a mean-field microkinetic model on rev-vdW-DF2 (worse than guessing on published processes) gives thermal ALD of TiAl on Al-terminated γ-TiAl(110) from Ti(N(CH3)2)2Cl2, then AlCl3, then H2 (doses: 10 Pa for 2 s then 100 Pa for 10 s then 100 Pa for 10 s, with 5 s purges) (remark: this model missed its lab check; growth from the precursor alone may be false; the model has no sink for the precursor's carbon, so any that stays limits growth; saturation is unsure, as dense layers rebuild the surface; etching, with solid TiC favoured; that may be false, as this functional puts deposition too far uphill; not yet steady) a net areal density of Al atoms added per cycle at 300 °C of -0.57 atoms/nm² and a net areal density of Ti atoms added per cycle at 300 °C of -0.57 atoms/nm². a mean-field microkinetic model on r2SCAN+rVV10//rev-vdW-DF2 (worse than guessing on published processes) predicts that thermal ALD of NiAl on Al-terminated NiAl(100) from Ni(dmap)2, then AlH(CH3)2 (doses: 10 Pa for 2 s then 100 Pa for 10 s, with 5 s purges, dmap: 1-dimethylamino-2-propoxide) (remark: this model missed its lab check; growth from the precursor alone may be false; the precursor already loosens a ligand as it lands; the model has no sink for the precursor's carbon, so any that stays limits growth; saturation is unsure, as dense layers rebuild the surface; unlimited, CVD-like growth from an endless supply of gas, off the film's composition, with solid Al2O3 favoured; the co-reactant alone keeps depositing its own metal; the cycles swing, perhaps falsely, and their mean is taken) has a net areal density of Al atoms added per cycle at 100 °C of 5.2 atoms/nm² and a net areal density of Ni atoms added per cycle at 100 °C of 8.9 atoms/nm². a mean-field microkinetic model on rev-vdW-DF2 (worse than guessing on published processes) predicts that thermal ALD of CuAl on Al/Cu-terminated η2-CuAl(001) (axes b < c < a) from Cu(acac)2, then AlH(CH3)2 (doses: 10 Pa for 2 s then 100 Pa for 10 s, with 5 s purges, acac: acetylacetonate) (remark: this model missed its lab check; growth from the precursor alone may be false; the precursor already loosens a ligand as it lands; the model has no sink for the precursor's carbon, so any that stays limits growth; saturation is unsure, as dense layers rebuild the surface; by-products leave only because the model's crowding weakens their binding; growth, with solid Al2O3 favoured; the co-reactant alone keeps depositing its own metal) has a net areal density of Al atoms added per cycle at 100 °C of 3.7 atoms/nm² and a net areal density of Cu atoms added per cycle at 100 °C of 2.9 atoms/nm². a mean-field microkinetic model on r2SCAN+rVV10//rev-vdW-DF2 (worse than guessing on published processes) gives thermal ALD of RuAl on Al/Ru-terminated RuAl(110) from Ru(EtCp)2, then AlH3(N(CH3)3) (doses: 10 Pa for 2 s then 100 Pa for 10 s, with 5 s purges) (remark: this model missed its lab check; the model has no sink for the precursor's carbon, so any that stays limits growth; the slab's lower magnetic state isn't used; the cycles deposit an excess of the co-reactant's metal, with solid C favoured; the co-reactant alone keeps depositing its own metal) a net areal density of Al atoms added per cycle at 400 °C of 1.1e+07 atoms/nm² and a net areal density of Ru atoms added per cycle at 400 °C of 0.00 atoms/nm². a mean-field microkinetic model on r2SCAN+rVV10//rev-vdW-DF2 (worse than guessing on published processes) predicts that thermal ALD of ZrAl3 on Al-terminated D023-ZrAl3(110) from Zr(CH3O)(MeCp)2(CH3), then AlH3(N(CH3)3) (doses: 10 Pa for 2 s then 100 Pa for 10 s, with 5 s purges) (remark: this model missed its lab check; the model has no sink for the precursor's carbon, so any that stays limits growth; the cycles deposit an excess of the co-reactant's metal, with solid Al2O3 favoured; the co-reactant alone keeps depositing its own metal; not yet steady) has a net areal density of Al atoms added per cycle at 100 °C of 270 atoms/nm² and a net areal density of Zr atoms added per cycle at 100 °C of 0.00 atoms/nm². a mean-field microkinetic model on RPBE//rev-vdW-DF2 (worse than guessing on published processes) gives thermal ALD of Ni2Al3 on Al-terminated Ni2Al3(10-11) from NiCp(NO), then AlCl3, then H2 (doses: 10 Pa for 2 s then 100 Pa for 10 s then 100 Pa for 10 s, with 5 s purges) (remark: this model missed its lab check; growth from the precursor alone may be false; the model has no sink for the precursor's carbon, so any that stays limits growth; saturation is unsure, as dense layers rebuild the surface; no growth of Ni2Al3, with solid AlN favoured; that may be false, as this functional puts deposition too far uphill) a net areal density of Al atoms added per cycle at 100 °C of 0.00 atoms/nm², a net areal density of Ni atoms added per cycle at 100 °C of 0.00 atoms/nm², a net areal density of Al atoms added per cycle at 200 °C of -0.014 atoms/nm² and a net areal density of Ni atoms added per cycle at 200 °C of 0.00 atoms/nm². a mean-field microkinetic model on r2SCAN+rVV10//rev-vdW-DF2 (worse than guessing on published processes) gives Ir(CH2CHCH2)3/AlH(CH3)2 thermal ALD of IrAl (Ir(CH2CHCH2)3 dosed first) on Al/Ir-terminated IrAl(110) (doses: 10 Pa for 2 s then 100 Pa for 10 s, with 5 s purges) (remark: this model missed its lab check; the model has no sink for the precursor's carbon, so any that stays limits growth; no growth of IrAl; that may be false, as this functional puts deposition too far uphill) a net areal density of Al atoms added per cycle at 100 °C of 0.00 atoms/nm² and a net areal density of Ir atoms added per cycle at 100 °C of 0.00 atoms/nm². a mean-field microkinetic model on optB88-vdW//rev-vdW-DF2 (worse than guessing on published processes) gives thermal ALD of Al3Ti on Al-terminated Al3Ti(110) from Ti(CH3)Cl3, then Al(CH3)3 (doses: 10 Pa for 2 s then 100 Pa for 10 s, with 5 s purges) (remark: this model missed its lab check; growth from the precursor alone may be false; the model has no sink for the precursor's carbon, so any that stays limits growth; saturation is unsure, as dense layers rebuild the surface; no growth of Al3Ti, with solid TiC favoured; that may be false, as this functional puts deposition too far uphill) a net areal density of Al atoms added per cycle at 100 °C of 0.00 atoms/nm² and a net areal density of Ti atoms added per cycle at 100 °C of 0.00 atoms/nm².